Q: What does OFR2 give for a Cr atom occupying a Mo lattice site (site 2 of 2) in VMo2TaS8 in Pmm2, No. 25 (1 of 4 replaced) (remark: doubtful: the cells may be in different spin or electronic states, so their differences needn't come from the stated change)?
A: The mean density of states in a window of roughly ±0.4 eV centred on EF is 0.431 states/eV per atom.

Q: What does DFT-PBEsol give for a Ru atom occupying an In lattice site (6-fold site) in Pt2In3 in P-3m1, No. 164 (1 of 18 replaced)?
A: The mean density of states in a window of roughly ±0.4 eV centred on EF is 0.412 states/eV per atom.

Q: What does BEEF-vdW give for a neutral B interstitial in Zr4PN2 in Cmcm (28-atom cell)?
A: The mean density of states in a window of roughly ±0.4 eV centred on EF is 0.440 states/eV per atom.

Q: What does DFT-HSE06 give for a Ti atom occupying a Ca lattice site (20-fold site) in CaNi2Ga in C2/m, No. 12 (1 of 9 replaced)?
A: The mean density of states in a window of roughly ±0.4 eV centred on EF is 0.369 states/eV per atom, the spin polarization P close to the Fermi level is 3.13 %, the net spin magnetization integrated over the cell is 1.629 Bohr magnetons and the maximum atom-resolved spin moment is 1.422 Bohr magnetons.

Q: What does SOGGA give for a neutral Ni-on-Zr antisite in Zr3PtNi2Zn3 in P31m, No. 157 (27-atom supercell)?
A: The mean density of states in a window of roughly ±0.4 eV centred on EF is 0.720 states/eV per atom.

Q: What does LDA+SOC give for Fe substituting for Nb in AlB2-type NbB2 in P6/mmm (1 in 8)?
A: The mean density of states in a window of roughly ±0.4 eV centred on EF is 0.384 states/eV per atom, the net spin magnetization integrated over the cell is 2.17 Bohr magnetons, the maximum atom-resolved spin moment is 2.029 Bohr magnetons and the maximum absolute local orbital moment is 0.045 Bohr magnetons.

Task: estimate the vdW-DF-C09 result for a neutral vacancy on the Mg sublattice (site 2 of 5) in Mg12PdIn3 in P4/mmm, No. 123 (32-atom supercell).
Answer: mean density of states in a window of roughly ±0.4 eV centred on EF 0.420 states/eV per atom

Task: estimate the TM result for a Pb atom occupying an Ag lattice site (site 2 of 4) in Ag7Cu2 in P-3m1, No. 164 (1 of 28 replaced).
Answer: mean density of states in a window of roughly ±0.4 eV centred on EF 0.297 states/eV per atom

Task: estimate the rev-vdW-DF2 result for a Cu atom occupying a Ni lattice site in PdNi2Ge4 in R-3m, No. 166 (1 of 8 replaced).
Answer: mean density of states in a window of roughly ±0.4 eV centred on EF 0.367 states/eV per atom

Task: estimate the DFT-r2SCAN result for a neutral Nb-on-Ga antisite in niobium gallium carbide in R-3m, No. 166 (28-atom supercell).
Answer: mean density of states in a window of roughly ±0.4 eV centred on EF 0.407 states/eV per atom

Task: estimate the DFT-r2SCAN result for Hf8C3N4 in C2/m, No. 12.
Answer: mean density of states in a window of roughly ±0.4 eV centred on EF 0.232 states/eV per atom

Q: What does DFT-PBEsol give for Zr2TiNi4Ge4 in Immm, No. 71?
A: The mean density of states in a window of roughly ±0.4 eV centred on EF is 0.490 states/eV per atom and the E_mix (ref. Zr3Ni4Ge4 and Ti3Ni4Ge4, both Immm) is 15.96 meV atom⁻¹.

Q: What does DFT-HSE06 give for a F atom occupying an O lattice site (next to 2 Hf and 1 Nb) in HfNbO4 in P-421m, No. 113 (1 of 16 replaced) (remark: doubtful: the run may have ended in a false, metastable or unconverged electronic or spin state)?
A: The mean density of states in a window of roughly ±0.4 eV centred on EF is 0.157 states/eV per atom.

Q: What does M11-L give for YRhAl4Ge2 in R-3m, No. 166?
A: The mean density of states in a window of roughly ±0.4 eV centred on EF is 0.248 states/eV per atom.

Task: estimate the DFT-PBEsol result for a neutral vacancy on the Zr sublattice (site 3 of 3) in Zr3TiAs4 in P3m1, No. 156 (32-atom supercell).
Answer: mean density of states in a window of roughly ±0.4 eV centred on EF 0.429 states/eV per atom

Task: estimate the optPBE-vdW result for Pd5SnGe in P4/mmm.
Answer: mean density of states in a window of roughly ±0.4 eV centred on EF 0.220 states/eV per atom

Task: estimate the DFT-r2SCAN result for a F atom occupying an O lattice site (next to 2 Ta) in NaBa3Ta2O9 in P-3m1, No. 164 (1 of 18 replaced) (remark: doubtful).
Answer: mean density of states in a window of roughly ±0.4 eV centred on EF 0.442 states/eV per atom

Q: What does HSEsol give for Pd5InSe in P4/mmm, No. 123?
A: The mean density of states in a window of roughly ±0.4 eV centred on EF is 0.321 states/eV per atom.

Task: estimate the optB88-vdW result for Ta2Sn in I4/mmm, No. 139.
Answer: mean density of states in a window of roughly ±0.4 eV centred on EF 0.494 states/eV per atom

Task: estimate the DFT-PBEsol result for a neutral La vacancy (16-fold site) in La2Pd5Zn2 in P4/mmm (36-atom cell).
Answer: mean density of states in a window of roughly ±0.4 eV centred on EF 0.367 states/eV per atom

Q: What does DFT-r2SCAN give for a Zr atom occupying a Hf lattice site in HfTa5C6 in P-3m1, No. 164 (1 of 4 replaced)?
A: The mean density of states in a window of roughly ±0.4 eV centred on EF is 0.287 states/eV per atom.

Task: estimate the BEEF-vdW result for a Bi atom occupying a Si lattice site in Zr2TaSi2 in P4/mbm, No. 127 (12.5% Bi-doped) (remark: doubtful: the average over energy may be far from the value at the Fermi level itself, and can even change the other way).
Answer: mean density of states in a window of roughly ±0.4 eV centred on EF 0.448 states/eV per atom

Task: estimate the DFT-PBEsol result for a Mg atom occupying a Sn lattice site in fluorite-type PtSn2 (1 of 16 replaced).
Answer: mean density of states in a window of roughly ±0.4 eV centred on EF 0.316 states/eV per atom

Q: What does DFT-r2SCAN give for a neutral Zn-on-Ir antisite in Sc4IrNi2Zn in R-3m (32-atom cell)?
A: The mean density of states in a window of roughly ±0.4 eV centred on EF is 0.625 states/eV per atom.